Simulation summary

When Fe8Ga2AlZn [P-1] is calculated with BEEF-vdW, the DOS near E_F (about ±0.4 eV) is 0.484 states/eV per atom, the spin polarization near the Fermi level is -13.59 % and the largest on-site spin moment is 2.358 Bohr magnetons.
We ran LDA on MgHg2ZnSe4 (magnesium mercury zinc selenide) [R3m] (+1.6% uniaxial strain along [0001]) and found that its strain energy E_s is 1.292 meV per atom and its stress along the uniaxial loading direction (positive for tension) is 1.037 GPa.